{"formula": "Ti2Sn2O7", "sg": "C2/m", "xc": "hybrid DFT (HSE06)", "theoretical smallest direct gap [eV]": 1.556}
{"formula": "Cs4AuLiAs2", "sg": "C2/m", "xc": "DFT (r2SCAN)", "mean atomic volume [Å³/atom]": 36.6}
{"formula": "WMoRuPt", "sg": "Pmmm", "xc": "OFR2", "mean atomic volume [Å³/atom]": 14.7}
{"formula": "CdAl₄As₄S", "sg": "R3m", "xc": "DFT (r2SCAN)", "theoretical bandgap energy [eV]": 1.96}
{"formula": "Co₆N", "sg": "P-31m", "xc": "r²SCAN+rVV10", "total magnetic moment per atom [μ_B/atom]": 1.63}
{"formula": "NaCdP", "sg": "P63/mmc", "xc": "PET-OMat-S (machine-learned potential)", "lowest optical phonon frequency at Γ (imaginary shown as negative) [cm^-1]": -65.55}
{"formula": "Ba₂HfS₂Se₂", "sg": "I4/mmm", "xc": "DFT (PBEsol)", "elastic stiffness c33 [GPa]": 106.5, "elastic stiffness c44 [GPa]": 19.31, "Poisson's ratio (Voigt–Reuss–Hill average)": 0.281, "aggregate compressional wave velocity V_P [km/s]": 4.164, "aggregate shear-wave velocity V_S [km/s]": 2.300, "elastic Debye temperature θ_D [K]": 251.9}
{"formula": "Nb₃S₅Te", "sg": "Cm", "xc": "HSE06+D3(BJ)", "mean atomic volume [Å³/atom]": 19.1}
{"formula": "MgSnZn₂Te₄", "sg": "C2/m", "xc": "DFT (r2SCAN)", "remark": "without LO-TO splitting", "highest phonon wavenumber at q = 0 (without LO–TO splitting) [cm^-1]": 202}
{"formula": "Na2CdSnSe4", "sg": "I-4", "xc": "DFT (PBEsol)", "harmonic average of the effective mass of holes over crystal directions [m₀]": 0.473, "polycrystalline shear modulus in the Voigt-Reuss-Hill approximation [GPa]": 6.09, "Young's modulus E in the Hill approximation [GPa]": 16.79, "elastic stiffness c11 [GPa]": 44.67, "elastic stiffness c12 [GPa]": 24.10, "elastic stiffness c13 [GPa]": 23.67}
{"formula": "GaB₂P₃", "sg": "P3m1", "xc": "HLE16", "harmonic average of the effective mass of holes over crystal directions [m₀]": 0.338}
{"formula": "Hf₂Si (dihafnium silicide)", "sg": "I4/mcm", "xc": "DFT (r2SCAN)", "mean atomic volume [Å³/atom]": 18.5}